DFT results

rev-vdW-DF2 predicts that Co(Me-amd)2 adsorbed on Co/Si-terminated CoSi2(110) (Me-amd: N,N'-dimethylacetamidinate) has a shortest bond from adsorbate Co to surface Si of 2.34 Å, a shortest bond from adsorbate Co to surface Co of 2.65 Å, a shortest bond from adsorbate N to surface Si of 1.88 Å, a shortest bond from adsorbate C to surface Co of 2.00 Å, a shortest bond from adsorbate N to surface Co of 2.02 Å and a longest Co-N bond length within the adsorbate of 2.08 Å.